Compound  Symmetry  System  Functional  Remark  Result
shorted Hf0.5Zr0.5O2-based FeCAP (Pca21 phase, (001) orientation) with Ta(001) electrodes  -  8 cation monolayers, no alloy disorder, single-domain state, abrupt contacts to bcc Ta strained onto the film, P defined relative to centrosymmetric cubic fluorite  PBEsol on r2SCAN+rVV10 geometries  the same calculation in r2SCAN+rVV10 missed its lab check; includes any change in the interface's bonding  change in the interfacial barrier E_C − E_F on ferroelectric switching (P away from minus toward the electrode) 0.31 eV
MgO  -  magnesium-site vacancy, charge +1, spin 3/2, about C2v symmetry, nucleus: O with 5 Mg at 2.12 to 2.23 Å, with the most spin, mean of 2 alike  r2SCAN on HSE06 geometries  HSE06, which gave the structure, may spread the hole too far; in a test radical the isotropic part was over 25% off the all-electron value  isotropic hyperfine parameter a for ¹⁷O -25.8 MHz; ¹⁷O dipolar hyperfine coupling T (A∥ = a_iso + 2T) -30.3 MHz
gas-phase reaction GaMe2I → GaMeI + Me  -  -  ωB97M-V//PBE0-D3(BJ)  not checked against measurements  DH_298 (bond dissociation enthalpy) 306.8 kJ/mol; reaction free energy at 298 K and 1 bar 260 kJ/mol; reaction free energy at 500 K and 1 bar 227 kJ/mol; reaction free energy at 700 K and 1 bar 194 kJ/mol
H2O2-mediated Mo–O bond scission in the MoO3 model cluster MoO2(OH)-OMoO2OH in water without cleavage of the etchant's O–O bond  -  3 additional explicit waters, etchant concentration 1 mol/L, via initial coordination of the entering group to the metal  PBE0-D3(BJ)/SMD//B3LYP-D4  this method missed its lab check; the change with temperature is unreliable; the metal has fewer neighbors than in many solids, so may react far more easily than its film; the metal may hold too few waters; ωB97M-V's barriers on metals are below measured ones; forms with a further bridge, which can be much lower, were left out  base-10 logarithm of the per-bond Eyring rate in s⁻¹ at 80 °C and an etchant concentration of 1 mol L⁻¹ 5.6
wurtzite GaN with Y on 33.3% of the cation sites  -  (0001) film at -3% biaxial strain, one quasi-random Ga32Y16N48 cell, uniform polarization reversal through the layered hexagonal structure  HSE06 on r2SCAN+rVV10 geometries  not checked against measurements  polarisation switching barrier 420.9 meV per formula unit
monoclinic Hf0.5Zr0.5O2, space group P21/c, with Sn substituted on 12.5% of the cation sublattice  -  unstressed, disorder represented by a single Hf14Zr14Sn4O64 quasirandom cell  r2SCAN+rVV10  -  ⟨Z*⟩ of Sn 4.56 e; ⟨Z*⟩ of Hf 5.16 e; ⟨Z*⟩ of Zr 5.23 e; ⟨Z*⟩ of O -2.56 e
amorphous Ga-Zn oxide (Ga:Zn = 5:1)  -  O atom (bonded to 3 Ga; 2.51 Å from the defect) at interstitial H (charge -1; as a hydroxyl; nearest metals Zn at 2.4 Å, Ga at 2.4 Å, Ga at 2.9 Å, Ga at 3.1 Å and Ga at 3.6 Å)  DFT (r2SCAN)  such values missed their lab check; a learned potential made the glass; metals trap two of the electrons, and in HSE06 such forms are almost never as stable as charge +1; includes a lasting rearrangement of the glass  electric quadrupole coupling constant C_Q of the O-17 nucleus 5.39 MHz; quadrupole asymmetry parameter η 0.24
hydroxylated monoclinic HfO2 (-111) facet with 2.3 terminal OH and 2.3 μ-OH groups per nm²  -  Cl atom (bonded to Ti, and to Hf of the surface; one of 2 alike) of intact adsorbed TiCl4, surface coverage 0.76 nm⁻²  PBEsol ΔSCF on r2SCAN+rVV10 geometries  not checked against measurements; a bond of the surface opens  Cl 2p3/2 binding energy minus that of Cl bonded to Ti in gaseous TiCl4 -2.15 eV
the reactant complex of the gas-phase reaction MoOF4 + HOSiH2OSiH2OH → MoO(OSiH2OSiH2OH)F3 + HF  -  singlet; second reactant: a molecular model of a pair of neighbouring silanols; surface modeled: silica  r2SCAN-D4//ωB97X-D3(BJ)  not checked against measurements  enthalpy minus the summed enthalpies of the isolated reactants, all at 298 K -75.8 kJ/mol
(111)-oriented polar orthorhombic Hf0.5Zr0.5O2 (space group Pca2_1) between short-circuited (0001)-oriented ruthenium electrodes  -  6 cation planes thick, ordered alloy, hcp Ru strained to fit the film, abrupt single-domain model, polarization counted from cubic fluorite, with Y in place of all the outermost cations and 1/2 O removed for each outermost cation at its top interface, at the bottom electrode  r2SCAN+rVV10  this method missed its lab check; includes any change in the interface's bonding  change in the interfacial barrier E_C − E_F on ferroelectric switching (P away from minus toward the electrode) -0.23 eV; change in electron barrier height on polarisation reversal (away from the electrode minus towards it, rescaled to a thick film) -0.23 eV; λ_eff -0.033 Å
wurtzite-type GaN(0001) capacitor with Si-terminated CoSi2(111) electrodes at zero bias  -  film thickness 8 cation planes, fluorite CoSi2 electrodes strained to the film, sharp interfaces, single domain  r2SCAN+rVV10  the same calculation in HSE06 missed its lab check; an electrode reconstructed; a band edge is near the Fermi level in r2SCAN+rVV10, so carriers may spill into the film; in GaN, electron barriers came out too high and hole barriers too low  electron Schottky barrier height with polarization pointing away from the interface 0.24 eV; Φ_n (P pointing toward the interface) 1.17 eV; depth of the valence-band maximum below the electrode Fermi level (P away from the interface) 2.05 eV; φ_Bp at the interface where P points from the film into the electrode 1.13 eV
θ-Al2O3  -  aluminum-site vacancy, charge +2, spin 3/2, on the Al site with 4 O at a mean 1.77 Å, about C1 symmetry, nucleus: Al with 6 O at 1.78 to 2.10 Å, part of the defect, 3.49 Å from the atom with the most spin  PBEsol on HSE06 geometries  a lower, rearranged state exists; the state is in doubt; the ground state is unsure  ²⁷Al C_Q -9.84 MHz; integrated spin magnetization in the atom's Voronoi volume -0.006 electrons
non-crystalline In–Ga–Zn oxide with [In]:[Ga]:[Zn] = 3:1:2  -  O atom (neighbours In at 2.06 Å (which has 5 O), In at 2.08 Å (6 O), In at 2.10 Å (6 O)), defect-free quenched model 4 in its rearranged, lower-energy state, convolved with a 1 eV broadening function, energy axis calibrated on the observed ZnO peak  r2SCAN with a full core hole  such values missed their lab check; a learned potential made the glass  rising-edge energy at 0.25 Mb in the O K-edge absorption spectrum 531.09 eV; absorption-weighted mean photon energy ⟨E⟩ at the O K edge from 528 to 548 eV 538.35 eV; energy of the 1st of 2 peaks in the oxygen K-edge X-ray absorption spectrum 533.3 eV; photon energy of O K-edge absorption peak 2 of 2 537.3 eV
gadolinium-doped ZrO2 in the polar Pca2_1 phase, Gd on 6.25% of cation sites with compensating V_O on 1.56% of O sites  -  (001) film, -2% biaxial strain, Zr30Gd2O63 SQS cell, single domain, axis 1 = long axis, axis 3 ∥ P (fluorite reference)  DFT (r2SCAN)  not checked against measurements; functionals disagree widely  piezoelectric stress coefficient e33 -0.03 C m⁻²
Br⁺ fragment ion production via e⁻ + AsHBr → AsH + Br⁺ + 2e⁻ in the gas phase  -  -  r2SCAN-D4//ωB97X-D3(BJ)  not checked against measurements  thermochemical reaction threshold ΔE(0 K) 14.53 eV
clean Si0.5Ge0.5(001)-2×1  -  band of the Si-Si stretch of SiH bonded to two Cl and Si (mixed with the motion of the slab's own bonds; symmetric Si-Cl stretch of Cl bonded to Si; one mode per cell) at the reacting site after the step SiH2Cl2(g) → SiHCl2* + H* (at the two atoms of one dimer (bare Si and bare Si)), 2.5 nm² cell  r2SCAN+rVV10  the product may have lower forms  harmonic frequency 448 cm⁻¹
InGaZnO4 (amorphous, low density, 5.53 g/cm³)  -  Zn atom (bonded to 4 O; 3.62 Å from the defect) at an O vacancy (charge 0; the missing O was bonded to 2 In and 1 Ga; nearest metals Ga at 1.2 Å, In at 1.8 Å, In at 2.6 Å, Ga at 3.3 Å and Zn at 3.6 Å)  HSE06 on r2SCAN geometries  such values missed their lab check; a learned potential made the glass  ⁶⁷Zn NQCC (C_Q) 20.3 MHz
cleavage of the GeI2–O bond in gas-phase GeOI2  -  -  PBE0-D3(BJ)//ωB97X-D3(BJ)  not checked against measurements  D_0 3.41 eV
polar orthorhombic (Pca21) Hf0.5Zr0.5O2 with Ge on 6.25% of the cation sites and Ti on 6.25% of the cation sites  -  stress-free, one quasi-random Hf14Zr14Ge2Ti2O64 cell  DFT (PBEsol)  -  direction-averaged clamped-strain static permittivity 28.8; static dielectric tensor component ε_11 at fixed strain, with 1 along the long axis a 22.2; static relative permittivity ε_r along the b axis at constant strain 32.5; static dielectric tensor component ε_33 at fixed strain, with 3 along the polar axis c 31.6
c-In2O3  -  fluorine-for-oxygen substitution, charge +1, atom: In with 5 O at 2.12 to 2.17 Å and 1 F at 2.29 Å, 2.3 Å from the defect  PBEsol ΔSCF on r2SCAN geometries  such values missed their lab check, which had only other elements  In 3d core-level shift relative to the same site in the perfect crystal 0.61 eV; In 3d XPS chemical shift vs. the mean of all indium sites in the defect-free crystal 0.57 eV
SrTiO3  Pm-3m  cubic perovskite-type, shear loading on the (110)[001] system, other σ_ij = 0  DFT (r2SCAN)  in r2SCAN the structure is unstable, or nearly so, even before it's strained  relative change in shear-plane spacing at 42% shear strain 9.1 %; relative change in shear-plane spacing at 45.5% shear strain 10.7 %; relative change in shear-plane spacing at 49% shear strain 12.2 %; relative change in shear-plane spacing at 52.5% shear strain 13.6 %
S vacancy with added 2 F near the interface of amorphous SiO2 on monolayer MoS2  -  distance to interface 1 = 1.5 Å, in 1L-MoS2  HSE06+D3(BJ)  one site in one model; not checked against measurements  binding energy against dissociation into 2 free F atoms (positive = bound), with charge +1 conserved 6.77 eV; binding energy (positive if bound) relative to 2 free F atoms (Fermi level at the VBM of monolayer MoS2) 6.99 eV
gaseous SiCl3CH2  -  -  ωB97M-V//ωB97X-D3(BJ)  not checked against measurements  adiabatic electron affinity (EA_a) 2.19 eV
elementary step Al(C2H5)3I* → Al(C2H5)2I* + C2H5* on Al-terminated γ-phase TiAl(110)  -  -  optB88-vdW//rev-vdW-DF2  the same calculation in rev-vdW-DF2 missed its lab check  activation barrier relative to the adsorbed reactant 0.49 eV